WMoS3Se (space group R3m), -1.5% equibiaxial strain in (0001) by rev-vdW-DF2 → computed band gap 0.9 eV
ordered Hf0.5Zr0.5N (space group P4/mmm), +1% equibiaxial strain in (001) by SevenNet-l3i5 (machine-learned potential) → lowest optical phonon at the zone centre (negative if imaginary) 136.8 cm⁻¹
Fe2CoPtNi4 intermetallic (space group Pmmm), +0.75% [100]/[010] shear strain by PBEsol → computed band gap 0.0 eV
sodium bismuth zirconium oxide (NaBiZr2O6) (space group Amm2) by PBE → computed band gap 3.3 eV